Computed values

LaAuZnP2 (space group P3m1, #156) by HSE06 hybrid DFT -> theoretical min. direct gap 0.662 eV